Formula; System; Theory; Remark; Result
L12 NbRu₃; -; r²SCAN; not checked against measurements; ρ₀λ product (constant mean free path approximation) 4.87 ×10⁻¹⁶ Ω m²
a 3-atom Cu cluster on θ-TaN(0001), with a full layer of NH in the places of the next N; unreacted with the surface; r2SCAN+rVV10; "this method missed its lab check; a lower flat form between the capping groups may have been missed; the program warned about an electronic state; the slab's magnetism may be an artefact; an idealized termination"; energy of the heaped or upright form less the flat-lying form -2.37 eV
a 5-layer stack of WS2 in AbA BcB AbA BcB CaC stacking; sites lettered from the bottom, anions in capitals; HSE06-D3(BJ) on r2SCAN+rVV10 geometries; not checked against measurements; "dipole potential step (upper vacuum relative to lower vacuum) -96.9 mV; out-of-plane dipole moment per unit area P_2D (positive upward) -0.858 pC/m"
Nb substitutional at the Mo site of freestanding single-layer MoSi₂N₄; -; HSE; -; "lowest-energy charge state for a mid-gap Fermi level -1 e; highest thermodynamically stable charge state 0.00 e; lowest stable charge state -1 e"
GaAs(001)-β2(2×4), clean; neutral Al atom on Ga's site, 2.55 nm² surface cell; r2SCAN+rVV10; -; "mean length of the Al atom's bonds to the host (in the second atomic layer (a fourfold site)) 2.50 Å; mean length of the Al atom's bonds to the host (in the second atomic layer (a threefold site)) 2.42 Å; mean length of the Al atom's bonds to the host (in the fourth atomic layer) 2.44 Å; average bond length between an Al atom in the sixth atomic layer and its host neighbors 2.47 Å"
SiMe3Cl adsorbed on bare hexagonal La2O3(0001); coverage 0.83 per nm², reacted: split into SiC3H9 (on O) and Cl (on La), 1 Si-Cl bond opened; RPBE-D3//r2SCAN+rVV10; "not checked against measurements; other products may be lower"; E_ads for reactive adsorption from the gas phase (negative if exothermic) -1.76 eV
methylated amorphous SiO₂ with 2.8 × 10¹⁴ Si-CH₃/cm² and 1.4 × 10¹⁴ OH/cm² (SiOCH model); "reaction O-H* + Ru(dmpd)2 → O-Ru(dmpd)* + Hdmpd (Ru(dmpd)2 = bis(2,4-dimethylpentadienyl)ruthenium) at a full inhibitor layer of (dimethylamino)trimethylsilane (bound by SiMe3(NMe2) + H* → SiC3H9* + C2H7N; 0.7 per nm²), cell footprint 1.45 nm², gas pressure set to 10 Pa"; transition-state theory on ωB97M-V//r2SCAN+rVV10; "not checked against measurements; one patch of a glass that a learned potential made; the slab may have a lower form; with estimated vibrations"; "common logarithm of the net per-site reaction rate in s⁻¹ at 150 °C, competition from other reactions ignored -13.2; common logarithm of the net per-site reaction rate in s⁻¹ at 250 °C, competition from other reactions ignored -10.9; common logarithm of the net per-site reaction rate in s⁻¹ at 350 °C, competition from other reactions ignored -9.3"
gaseous Al(SiH3)⁻; doublet, anion of: (silyl)aluminium; ωB97X-D3(BJ); -; Al–Si separation 2.542 Å
La-substituted polar orthorhombic Hf₀.₅Zr₀.₅O₂ with La on 6.25% of cation sites and 1.56% of the O sites vacant to compensate it; (111) layer under equibiaxial strain of -2%, one Hf₁₅Zr₁₅La₂O₆₃ special quasi-random cell, domain-wall-free polarization reversal through the tetragonal phase; GGA-PBEsol; "the same calculation in r2SCAN+rVV10 missed its lab check; real films switch at far lower fields"; "intrinsic coercive field from max. dE/dP along the path, forward switching 7.1 MV/cm; intrinsic coercive field for backward switching, from the steepest slope of the energy path 3.7 MV/cm"
slab model of the orthorhombic Pca21 Hf₀.₅Zr₀.₅O₂ (011) surface (free-standing, 4 cation layers); polar axis c, Hf and Zr in alternate planes, 1×2 cell, with 1 × (O²⁻ added on the positive face and O²⁻ taken off on the negative face) per 75 Å² cell, faces named by its polarization as cut; one-shot HSE06 on r2SCAN+rVV10 orbitals and geometries; "not checked against measurements; the film left that phase as it relaxed, and what it became depends on the search; the k-mesh can miss a band edge"; "ionization energy I at the face with positive polarization charge 7.36 eV; ionisation energy at the polarisation's negative face 6.62 eV; EA of the positively polarized surface 2.32 eV; electron affinity χ of the negatively poled surface 1.58 eV; computed band gap E_g (counting any surface states) 5.0 eV"
bcc-Mo(110)/B1-TiN(001)/bcc-Mo(110) trilayer with 4 atomic layers of TiN; bottom-to-top order, 7:5:7 commensurate interface supercell (surface cells per layer), max. strain 2.6%, layer-to-layer twist of close-packed rows 9°, then 9°; r²SCAN; an idealized interface; "d between TiN and overlying molybdenum 2.13 Å; minimum N–Mo separation across the TiN/upper Mo interface 2.12 Å; minimum Ti–Mo separation across the TiN/upper Mo interface 2.55 Å"
C substituting for N at the 180° domain wall on (213̄0) in wurtzite AlN; IDB* with kinks every 2½ cells, wall stepping by motion of these kinks, +4% biaxial strain perpendicular to the polar axis, charge state -1, one defect per 83 Å² of wall area; r2SCAN on r2SCAN+rVV10 geometries; "not checked against measurements; uncorrected for its images' field, which can attract the wall"; "E_b (wall step through the defect, easier direction) 0.521 eV; energy barrier for the domain wall to step through the defect in the harder direction 0.523 eV; overall barrier to wall passage through the defect, lower-barrier direction 0.734 eV; overall activation energy for the domain wall to cross the defect, harder direction 0.746 eV"